First-principles data

TmMnGe (No. 62) | DFT-r2SCAN | CIELAB lightness L*: 73 | a* value: 1 | b*: 3 | chroma (C*ab): 3